{"compound": "amorphous SiO2 with 4.1 F per nm²", "system": "etch step (*O)SiF3 + Cl(g) → *O• + SiClF3(g) (Cl• breaking the last Si-O back bond, from the Si side; once the site has reacted with 1 HF), at a site where one Si atom starts bonded to F at 1.56, F at 1.56, F at 1.57, O at 1.60 Å, 1.45 nm² cell", "method": "transition-state theory on r²SCAN+rVV10", "remark": "this method missed its lab check on barriers; one patch of a glass that a learned potential made; one site of one small amorphous model; semilocal DFT tends to lower or remove radicals' barriers; the products lie above the transition state; the surface is metastable, as it has a lower form", "log10 k_ads→TS (s⁻¹) at 25 °C, adsorbed state as reactant": -5.5, "log10 k_ads→TS (s⁻¹) at 250 °C, adsorbed state as reactant": 2.0, "log10 k_ads→TS (s⁻¹) at 600 °C, adsorbed state as reactant": 6.0}
{"compound": "a-GaZnO (Ga:Zn = 2:1)", "system": "O atom (neighbours Ga at 1.81 Å (which has 4 O), Ga at 1.91 Å (5 O), Zn at 1.93 Å (4 O); 3.1 Å from the defect) at interstitial H (charge -1; as H on metal; nearest metals Ga at 1.6 Å, Zn at 1.8 Å, Zn at 3.0 Å, Ga at 3.4 Å and Ga at 3.4 Å)", "method": "r²SCAN", "remark": "not checked against measurements; a learned potential made the glass; usually not the lowest form at this charge; without the cell's charged background, about 0.2 eV higher per unit of positive charge; with the core hole its sign may differ", "initial-state chemical shift of the O 1s binding energy from its mean in the defect-free film [eV]": -0.39, "change in the atom's initial-state O 1s binding energy on introducing the defect [eV]": -0.64}
{"compound": "gaseous ZrH(iPr)3", "system": "name: hydridotriisopropylzirconium", "method": "binary-encounter-Bethe (BEB) theory on G0W0 levels//ωB97X-D3(BJ)", "remark": "not checked against measurements", "8 eV total electron ionisation (EI) cross-section [Å²]": 0.000621, "10 eV total electron ionisation (EI) cross-section [Å²]": 1.30, "12 eV total electron ionisation (EI) cross-section [Å²]": 2.94, "15 eV total electron ionisation (EI) cross-section [Å²]": 6.76, "20 eV total electron ionisation (EI) cross-section [Å²]": 14.6, "30 eV total electron ionisation (EI) cross-section [Å²]": 25.3}
{"compound": "HfSiO4", "space_group": "I41/amd", "system": "vanadium (V, which isn't a vacancy) on Hf's site", "method": "HSE06", "remark": "this method missed its lab check on levels", "emission FWHM at 300 K for electron capture in charge state 0 [eV]": 0.77}
{"compound": "Ta5N6", "space_group": "P6_3/mcm", "system": "point defect Ge_N", "method": "PBEsol on r²SCAN geometries", "remark": "not checked against measurements", "dissolution energy of Ge with bulk Ge and N2 as reference states [eV]": 5.08}
{"compound": "polar orthorhombic (Pca21) ZrO2 with V on 6.25% of the cation sites and N on 3.12% of the anion sites", "system": "no applied stress, one quasirandom Zr30V2O62N2 supercell, single-domain homogeneous reversal by way of the T phase (P4_2/nmc)", "method": "PBEsol", "remark": "the same calculation in r2SCAN+rVV10 missed its lab check; real films switch at far lower fields", "intrinsic Ec from the steepest slope of the path (forward) [MV/cm]": 11.4, "intrinsic Ec from the steepest slope of the path (backward) [MV/cm]": 12.6}
{"compound": "HfZrO4", "space_group": "Pc", "system": "La_Hf–C_O pair, polar orthorhombic phase, Hf and Zr in alternate (001) planes, charge 0, spin 1/2, on the O site with 2 Hf and 2 Zr at a mean 2.19 Å, about C1 symmetry, nucleus: O with 1 C at 1.40 Å, 1 Hf at 2.30 Å and 2 Zr at 2.30 Å, 1.4 Å from the atom with the most spin", "method": "r²SCAN on HSE06 geometries", "remark": "this charge is never the stable one", "¹⁷O CQ [MHz]": -6.99, "local spin population from Voronoi analysis [electrons]": 0.130}
{"compound": "O on C's site with added H near the interface of nitrided SiO2 on the polar faces of 4H-SiC", "system": "6.8 Å into the 4H-SiC from interface 1, the Si face, (0001), of 4H-SiC against nitrided SiO2", "method": "r²SCAN", "remark": "one site in one model; the passivant doesn't stay bonded at the defect; not checked against measurements", "Eb(H) at constant q = +1 (vs. free H atom, Eb > 0 means bound) [eV]": 2.26, "Eb(H) at constant q = 0 (vs. free H atom, Eb > 0 means bound) [eV]": 1.73, "Eb(H) (free-atom reference, EF = EV of 4H-SiC, positive if bound) [eV]": 0.71, "H binding energy Eb (free-atom reference, positive if bound, EF at 4H-SiC midgap) [eV]": 2.01, "binding energy with respect to free atomic hydrogen for a Fermi level at the 4H-SiC conduction-band edge (positive means favourable) [eV]": 1.73}
{"compound": "pristine (0001) facet of β-phase Si3N4", "system": "C atom (in C11H22HfN3; bonded to H, 2 C and Hf; one of 4 alike) of reacted HfCp(NMe2)3 (split into C11H22HfN3 (on N and Si) and H (on N)), surface coverage 0.67 nm⁻²", "method": "PBEsol ΔSCF on r²SCAN+rVV10 geometries", "remark": "not checked against measurements; the surface is metastable, as it has a lower form; other products may be lower", "carbon 1s core-electron binding energy shift (ΔCEBE) relative to C bonded to H, 2 C and Hf in tris(dimethylamino)cyclopentadienyl hafnium vapor [eV]": 0.35}
{"compound": "the gas-phase dissociative ionization e⁻ + Co(acac)(CO) → Co(CO)⁺ + acac + 2 e⁻", "system": "acac: acetylacetonato", "method": "r²SCAN-D4//ωB97X-D3(BJ)", "remark": "not checked against measurements", "thermochemical reaction threshold ΔE(0 K) [eV]": 11.88}
{"compound": "clean Mo(110) surface", "system": "band of the wag of CH2 bonded to two Mo and O (one mode per cell) at the reacting site after the step OMe* → H2C=O* + H* (earlier: OMe is adsorbed alone), cell covering 1.1 square nanometres", "method": "PBEsol", "remark": "such values missed their lab check in r2SCAN+rVV10; the product may have lower forms", "harmonic frequency [1/cm]": 1140}
{"compound": "InP (110) surface, bare before adsorption, with 4.1 × 10¹⁴ N atoms/cm² adsorbed", "system": "simulation cell with a 1.47 nm² cross-section parallel to the surface", "method": "r²SCAN+rVV10", "remark": "a rebuilt layer, which a real surface needn't reach; from a provisional projection", "mean ICOHP in the starting surface of the indium–phosphorus back bonds that remain intact, surface In subsequently bonded to 1 added N [eV]": -4.45, "final-state average ICOHP of the unbroken back bonds to P of surface In atoms having 1 added N neighbours [eV]": -4.31}
{"compound": "GaMe3 adsorbed on fluorinated α-Al2O3(0001), with 5.1 terminal F and 5.1 bridging F per nm²", "system": "coverage 0.73 per nm², reacted: split into GaC2H6 (on F) and CH3 (on Al), 1 Ga-C bond opened", "method": "r²SCAN+rVV10", "remark": "not checked against measurements; other products may be lower", "ΔE_ads, reactive, from the gas phase (exothermic < 0) [eV]": -1.85}
{"compound": "amorphous mixed oxide of indium, gallium and zinc in the atomic proportions 3:2:1", "system": "O atom (bonded to 3 In and 1 Ga; 2.76 Å from the defect) at interstitial H (charge -1; as a hydroxyl; nearest metals Zn at 2.4 Å, Ga at 2.4 Å, Ga at 2.5 Å, Ga at 2.7 Å and In at 2.9 Å)", "method": "r²SCAN", "remark": "such values missed their lab check; a learned potential made the glass; metals trap two of the electrons, and in HSE06 such forms are almost never as stable as charge +1; includes a lasting rearrangement of the glass", "nuclear quadrupole coupling constant C_Q of ¹⁷O [MHz]": 2.38, "quadrupole asymmetry parameter η": 0.78}
{"compound": "Ga7AlAs8", "space_group": "F-43m", "system": "Sr on Al's site, an ordered alloy", "method": "HSE06", "remark": "may be too deep; not checked against measurements", "E_ZPL (electron capture, initial charge 0) [eV]": 1.06, "Franck–Condon shift for electron capture at charge 0 [eV]": 0.23, "average phonon energy ⟨ħω⟩ for electron trapping at a defect of charge 0 [meV]": 17, "lower-bound Huang-Rhys factor for capture of an electron by the defect with charge 0": 13.4, "classical barrier for nonradiative electron capture in the 0 charge state [eV]": 0.73, "Eem (radiative e⁻ capture, initial charge 0) [eV]": 0.82}
{"compound": "HCO adsorbed on Ru(0001) precovered with 11.8 F per nm²", "system": "1.02 nm² cell", "method": "r²SCAN+rVV10//rev-vdW-DF2", "remark": "the same calculation in rev-vdW-DF2 missed its lab check on clean surfaces", "formation energy relative to CH4(g), H2O(g) and H2(g) [eV]": 2.13}
{"compound": "MgO", "system": "B_Mg–B_Mg pair, charge +2, Ci symmetry, local vibrational mode: the 2nd highest of 8, shared by the defect's B and B", "method": "r²SCAN", "remark": "its lab check passed, but had no case like this", "vibrational isotope shift Δν in the harmonic approximation with both B atoms of the complex changed from ¹¹B to ¹⁰B [1/cm]": 43.8}
{"compound": "H-precovered GaN(000-1)", "system": "reaction NH2(g) + H* → NH3(g) (abstraction by a radical) at a surface N atom, θ_H = 0.75 ML, cell area 1.05 nm²", "method": "transition-state theory on rev-vdW-DF2//r²SCAN+rVV10", "remark": "r2SCAN+rVV10 missed its lab check on barriers", "common logarithm of the barrier-crossing frequency per free site, in s⁻¹, from the gas at 1 Torr and 700 °C": 4.7, "common logarithm of the barrier-crossing frequency per free site, in s⁻¹, from the gas at 1 Torr and 900 °C": 4.5, "common logarithm of the barrier-crossing frequency per free site, in s⁻¹, from the gas at 1 Torr and 1100 °C": 4.5, "log10 k_ads→TS (k in s⁻¹) at 700 °C": 11.2, "log10 k_ads→TS (k in s⁻¹) at 900 °C": 11.3, "log10 k_ads→TS (k in s⁻¹) at 1100 °C": 11.4}
{"compound": "Si", "system": "vanadium at an interstitial site adjacent to substitutional gold, charge +2, spin 1, about C2v symmetry, nucleus: Au with 4 Si at 2.42 to 2.48 Å and 1 V at 2.75 Å, part of the defect, 2.75 Å from the atom with the most spin", "method": "PBEsol on HSE06 geometries", "local spin population from Voronoi analysis [electrons]": -0.038}
{"compound": "gaseous GeH3(hmds)⁺", "system": "doublet, cation of: (bis(trimethylsilyl)amino)germane", "method": "ωB97X-D3(BJ)", "r(Ge-H) (center to ligand) [Å]": 1.525, "Ge–N separation [Å]": 1.917, "smallest angle subtended at germanium by two bonded hydrogen atoms [deg]": 113, "max. bond angle H-Ge-H [deg]": 114, "minimum bond angle θ(H–Ge–N) [deg]": 104, "largest H–Ge–N bond angle [deg]": 107}
{"compound": "gas-phase ligand exchange Ru(acac)2(CO)2 + BH3 → RuH(acac)(CO)2 + BH2OC(CH3)(CHC(CH3)(O))", "system": "acac: acetylacetonate", "method": "ωB97X-D3(BJ) (ωB97X-V for some structures)", "relative entropy ΔS of the singlet TS in step 1 of 2 at 298 K and 1 bar (separated reactants as zero) [J/(mol K)]": -154.9, "ZPE contribution to ΔH‡ referenced to infinitely separated reactants (singlet channel, step 1 of 2) [kJ mol⁻¹]": 10.8}
{"compound": "loss of one H atom from adsorbed AlH2 to the surface, forming AlH* and H*, on Al-terminated Ni2Al3(10-11)", "method": "harmonic transition-state theory on RPBE//rev-vdW-DF2", "base-10 logarithm of the forward reaction rate constant in s⁻¹ at 200 °C": 12.3, "base-10 logarithm of the forward reaction rate constant in s⁻¹ at 300 °C": 12.5, "base-10 logarithm of the forward reaction rate constant in s⁻¹ at 400 °C": 12.7, "log10 of the reverse rate constant in s⁻¹ at 300 °C, per site at unit coverages": 9.5}
{"compound": "a-InGaO (In:Ga = 3:1)", "system": "Ga atom (bonded to 6 O at 1.90 to 2.16 Å), defect-free, melt-quenched sample 6", "method": "HSE06 on r²SCAN geometries", "remark": "such values missed their lab check; a learned potential made the glass", "⁷¹Ga QCC (C_Q) [MHz]": 13.2}
{"compound": "scission of surface-bound Al(CH3)Cl2 into surface-bound AlCl2 and CH3 on Rh(100)", "method": "harmonic transition-state theory on rev-vdW-DF2", "remark": "this method missed its lab check on barriers; the saddle is mainly another motion than the bond's breaking", "base-10 logarithm of the forward reaction rate constant in s⁻¹ at 200 °C": 11.6, "base-10 logarithm of the forward reaction rate constant in s⁻¹ at 300 °C": 11.6, "base-10 logarithm of the forward reaction rate constant in s⁻¹ at 400 °C": 11.7, "log10 of the reverse rate constant in s⁻¹ at 300 °C, per site at unit coverages": 9.7, "log10 of the reactive sticking coefficient at 300 °C": 0.0}